Simulation summary

Zr2Sn(110) slab (#139), thickness t = 13.1 Å by DFT-r2SCAN -> surface energy γ 1.45 J m⁻²
Ta3Pt4 (I4/mmm), (110) surface, 7.1 Å film by PET-OMAD-S (machine-learned potential) -> surface energy γ 2.06 J m⁻²
GaTaO4(010) slab (#30), thickness t = 11.6 Å by DFT-HSE06 -> surface energy γ 1.87 J m⁻²
L21 ErCu2In(110) slab, thickness t = 4.6 Å by DFT-PBEsol -> surface energy γ 1.10 J m⁻²
RuBiAs(001) slab (#14), thickness t = 9.0 Å by DFT-r2SCAN -> surface energy γ 0.97 J m⁻²
KAgF3(100) slab (#62), thickness t = 12.3 Å by AM05 (remark: doubtful: it includes the strain energy of another functional's geometry) -> surface energy γ 0.25 J m⁻²
V3CrAl2C2(11-20) slab (#156), thickness t = 7.2 Å by DFT-HSE06 (remark: doubtful: it includes the strain energy of another functional's geometry) -> surface energy γ 3.01 J m⁻²
LaPdBi2(100) slab (#129), thickness t = 9.3 Å by BLYP (remark: doubtful: it includes the strain energy of another functional's geometry) -> surface energy γ 0.43 J m⁻²
Fe3N2 (Pnma), (001) surface, 16.5 Å film by DFT-HSE06 (remark: doubtful: it includes the strain energy of another functional's geometry) -> surface energy γ 1.66 J m⁻²
Ti3C(010) slab (#71), thickness t = 12.5 Å by DFT-r2SCAN -> surface energy γ 1.90 J m⁻²
RaAg2SiSe4(001) slab (#23), thickness t = 12.5 Å by DFT-PBEsol -> surface energy γ 0.30 J m⁻²
Tc2P3(100) slab (#12), thickness t = 10.2 Å by MACE-MPA-0 (machine-learned potential) -> surface energy γ 0.99 J m⁻²
α-BaCu2Se2(010) slab, thickness t = 8.3 Å by DFT-PBEsol -> surface energy γ 0.59 J m⁻²
GaAl4As4Sb(100) slab (#119), thickness t = 4.1 Å by DFT-PBEsol -> surface energy γ 0.61 J m⁻²
Hf2Nb3C2N3(100) slab (#12), thickness t = 13.8 Å by optB88-vdW (remark: doubtful: it includes the strain energy of another functional's geometry) -> surface energy γ 3.92 J m⁻²
ZrAg2In (Fm-3m), (110) surface, 9.5 Å film by DFT-PBEsol -> surface energy γ 1.34 J m⁻²
Ti5Ru4Pd(110) slab (#123), thickness t = 8.7 Å by DFT-HSE06 (remark: doubtful: it includes the strain energy of another functional's geometry) -> surface energy γ 2.43 J m⁻²
delafossite ScCuO2(11-20) slab (#166), thickness t = 4.8 Å by rigid-ion Morse (force field) -> surface energy γ 1.23 J m⁻²
Bi2Se3(0001) slab (#167), thickness t = 9.7 Å by DFT-PBEsol -> surface energy γ 0.35 J m⁻²
V3PdCu(110) slab (#107), thickness t = 6.4 Å by HSEsol (remark: doubtful: it includes the strain energy of another functional's geometry) -> surface energy γ 2.46 J m⁻²
Cs2CdAsH(010) slab (#11), thickness t = 4.5 Å by DFT-HSE06 -> surface energy γ 0.21 J m⁻²
TlCoCl3(10-10) slab (#194), thickness t = 17.6 Å by PET-OMat-S (machine-learned potential) -> surface energy γ 0.04 J m⁻²
V3CoNi2Si3 (P3m1), (11-20) surface, 3.7 Å film by DFT-PBEsol -> surface energy γ 2.05 J m⁻²
LiZrPtGa(110) slab (#216), thickness t = 6.7 Å by PET-OMAD-S+D3(BJ) (machine-learned potential) -> surface energy γ 2.34 J m⁻²